{"compound": "O-decorated (10-14) grain boundary of Ru (interstitial site no. 1)", "method": "HSE06 (our DFT code, on a learned potential's structure, coarse mesh)", "E_seg per defect [eV]": -2.34}
{"compound": "Σ27(115) CSL boundary in copper with S substituted for the tightly packed Cu atom", "method": "r²SCAN (VASP, on a learned potential's structure, cutoff ev: 450, mesh ang: 32)", "E_seg per defect [eV]": -0.5}
{"compound": "a Σ9(114) grain boundary in Mo with O in hole 1 and C in hole 3", "method": "r²SCAN (VASP, on a learned potential's structure, cutoff ev: 450, mesh ang: 32, semicore: True)", "E_seg per defect [eV]": -1.93, "specific grain-boundary energy [J/m^2]": -0.81}
{"compound": "Σ3(111) GB in Mo with S segregated to the large-volume substitutional site", "method": "DFT (r2SCAN)", "E_seg per defect [eV]": -2.59, "excess free volume [Å]": 0.942}
{"compound": "Σ5(210) copper grain boundary with carbon segregated to interstitial site 1 in a 2-fold supercell", "method": "r²SCAN (our DFT code, on a learned potential's structure, coarse mesh)", "E_seg per defect [eV]": -0.91, "specific grain-boundary energy [J/m^2]": 0.49}
{"compound": "S-decorated (10-12) grain boundary of Ru (interstitial site no. 2)", "method": "HSE06 (our DFT code, on a learned potential's structure, coarse mesh)", "E_seg per defect [eV]": -1.70}
{"compound": "C-decorated (10-13) grain boundary of Ru (interstitial site no. 1)", "method": "DFT (r2SCAN)", "E_seg per defect [eV]": -1.16, "specific grain-boundary energy [J/m^2]": -0.0400, "excess free volume [Å]": 0.273, "GB resistance-area product (RA) [fΩ m²]": 0.386}
{"compound": "Mo Σ11(332) GB + O (interstitial, site 2)", "method": "r²SCAN (our DFT code, on a learned potential's structure, mesh ang: 32)", "E_seg per defect [eV]": -2.35}
{"compound": "S-doped W Σ3(111) grain boundary (tight substitutional site, 2-fold cell)", "method": "r²SCAN (our DFT code, on a learned potential's structure, mesh ang: 24)", "E_seg per defect [eV]": -2.44}
{"compound": "Σ3(112) W grain boundary co-doped with H at interstitial position 1 and P on the large-volume W site (3-fold cell)", "method": "DFT (r2SCAN)", "E_seg per defect [eV]": -0.5, "specific grain-boundary energy [J/m^2]": 0.4, "excess free volume [Å]": 0.497}
{"compound": "Σ27(552) grain boundary in W (structure 2) with F substituted at the loose site and H at the tight site", "method": "r²SCAN (our DFT code, on a learned potential's structure, mesh ang: 12)", "E_seg per defect [eV]": -0.74}
{"compound": "a Σ19(331) grain boundary in Rh with S in hole 1, in a 2-fold cell", "method": "DFT (r2SCAN)", "E_seg per defect [eV]": -2.12, "excess free volume [Å]": 0.588}